Calculated properties

## amorphous multicomponent oxide with In, Ga and Zn cations in a mole ratio of 2:3:1, Zn atom (bonded to 5 O at 1.92 to 2.17 Å), melt-quench model no. 5, without defects
HSE06 on r2SCAN geometries results
remark: such values missed their lab check; a learned potential made the glass
⁶⁷Zn C_Q: -10.8 MHz

## bare Cu(111), band of the symmetric Cu-O stretch of O bonded to three Cu (mixed with the antisymmetric Ru-O stretch of O bonded to three Cu and Ru; one mode per cell) at the reacting site after the step RuO4 → RuO3* + O*, 0.9 nm² cell
rev-vdW-DF2 results
remark: such values missed their lab check in r2SCAN+rVV10; the product may have lower forms
harmonic frequency: 512 cm⁻¹

## low-cristobalite SiO$_2$(101) (single-silanol coverage: 4.9 nm⁻²), band of the Si-O stretch of OH bonded to Si (mixed with the bend of OH bonded to Si; motion of the slab's own bonds; the 3rd highest in wavenumber of 3 such; one mode per cell) at the reacting site after the step O-HfBr3* + H → O-HfBr2* + HBr (earlier: HfBr4 binds at O-H and loses Br as HBr), A$_{cell}$ = 1.6 nm²
r2SCAN+rVV10 results
remark: the product may have lower forms
average length of the stretching bonds: 1.639 Å
Cartesian interatomic force constant along the bond: 25.1 eV/Å²

## amorphous multicomponent oxide with In, Ga and Zn cations in a mole ratio of 1:4:1, Ga atom (neighbours O at 1.79, 1.83 and 1.83 Å; H at 1.76 Å; nearest metal Ga at 3.16 Å; 1.76 Å from the defect) at an O vacancy holding one H (charge +1; as H on metal; the missing O was bonded to 3 Ga; nearest metals Ga at 1.8 Å, Ga at 2.0 Å, Ga at 2.5 Å, Ga at 3.4 Å and In at 3.6 Å)
r2SCAN ΔSCF results
remark: not checked against measurements; a learned potential made the glass; without the cell's charged background, about 0.2 eV higher per unit of positive charge
E$_B$(Ga 2p) − ⟨E$_B$(Ga 2p, defect-free film)⟩: 0.33 eV

## O3 adsorbed on zinc-blende ZnS(110), with one H2S for each top Zn, a third of them split into SH and H, coverage 0.82 per nm², reacted: split into O2H (with H from the surface, on S) and SOH (with SH from the surface, on Zn), 1 O-O bond opened
ωB97M-V//r2SCAN+rVV10 results
remark: not checked against measurements; other products may be lower
reaction energy for chemisorption from the gas, with reaction at the surface (negative = exothermic): -3.95 eV

## surface reaction SiClF$_3$_ads → SiF$_3$_ads + Cl_ads on NiSi(010) terminated by both Ni and Si atoms (axis convention b < a < c)
optB88-vdW//rev-vdW-DF2 results
remark: not checked against measurements
reaction energy for separately adsorbed reactants and products: -0.95 eV

## isolated Au adatom on Ru(0001) under 3% biaxial tensile strain
RPBE results
remark: the same calculation in r2SCAN+rVV10 missed its lab check on metal adatoms
energy of adsorption from the free atom (negative for stable adsorption): -2.817 eV

## baddeleyite-type HfO$_2$, Nb replacing Hf complexed with Al replacing Hf (NbHf–AlHf), charge +1, spin 1/2, about C1 symmetry, nucleus: O with 1 Al at 2.07 Å and 2 Hf at 2.28 to 2.32 Å, with the most spin
hybrid DFT (HSE06) results
remark: a lower, rearranged state exists
smallest-magnitude principal value of the ¹⁷O hyperfine tensor: 76.7 MHz
intermediate-magnitude principal value of the ¹⁷O hyperfine tensor: 77.6 MHz
¹⁷O A-tensor eigenvalue of largest magnitude: -307 MHz
A$_{iso}$^core(¹⁷O): 109 MHz